{"compound": "α-Al2O3", "space_group": "R-3c", "system": "C on O's site next to Zn on Al's site, charge +2, C1 symmetry", "method": "r2SCAN", "average C–O bond length over 2 bonds to the defect C [Å]": 1.434, "total spin moment m_spin [Bohr magnetons]": 1}
{"compound": "hafnium zirconate", "space_group": "Pc, No. 7", "system": "nearest-neighbor La_Zr–C_O pair, polar orthorhombic phase, Hf and Zr in alternate (001) planes, charge +1, at a 4-fold site of O, C1 symmetry", "method": "r2SCAN", "remark": "the structure may be metastable in r2SCAN", "average C–O bond length over 2 bonds to the defect C [Å]": 1.505, "total spin moment m_spin [Bohr magnetons]": 0}